Simulation summary

compound, system, functional, result
L12 VRh3, "Ti_{V}, 1-in-8 replacement", DFT (r2SCAN), density of states within about 0.4 eV of the Fermi level 0.668 states/eV per atom
L21 MnCo2Al, -, optB88-vdW, density of states within about 0.4 eV of the Fermi level 0.684 states/eV per atom; spin polarisation near the Fermi level 73.20 %; largest spin moment on one atom 2.582 μB